| Formula | Space group | Method | Largest on-site spin moment [μ_B] |
|---|---|---|---|
| CsRb2CeCl6 | R3, rhombohedral | PBE0 | 0.981 |